First-principles data

Calculations on RbK2H2F (I4/mmm) (+0.75% biaxial strain in the (001) plane) with DFT-PBEsol yield a static relative permittivity of 8.
Calculations on orthorhombic barium tin oxide BaSnO3 (Cmcm) with DFT-PBEsol yield a static relative permittivity of 15. Measurements on BaSnO3 (Pm-3m) find a static permittivity of 18 (298 K, at 2.5 MHz).